{"formula": "substitutional nitrogen impurity (N_O) in low-density (4.75 g cm⁻³) amorphous InGaZnO4", "case": "charge 0, with N bonded to Ga at 1.90 Å, Zn at 1.97 Å, In at 2.11 Å", "xc": "r2SCAN meta-GGA", "remark": "a learned potential made the glass", "Bader charge of that N [e]": -1.12}
{"formula": "N_O in amorphous In-Ga-Zn-O (In:Ga:Zn = 10:1:1)", "case": "charge 0, with N bonded to In at 2.13 Å, In at 2.15 Å, In at 2.29 Å, In at 2.65 Å", "xc": "r2SCAN meta-GGA", "remark": "a learned potential made the glass", "Bader charge of that N [e]": -1.10}
{"formula": "N_O in amorphous In-Ga-Zn-O (In:Ga:Zn = 1:3:2)", "case": "q = 0, d(N–Ga) = 1.89 Å, d(N–In) = 2.10, 2.14 Å", "xc": "r2SCAN meta-GGA", "remark": "a learned potential made the glass", "Bader charge of that N [e]": -1.15}
{"formula": "N_O in amorphous In-Ga-Zn-O (In:Ga:Zn = 1:2:1)", "case": "charge 0, with N bonded to Ga at 1.93 Å, Ga at 1.96 Å, Ga at 2.01 Å, Zn at 2.49 Å", "xc": "r2SCAN meta-GGA", "remark": "a learned potential made the glass", "Bader charge of that N [e]": -1.21}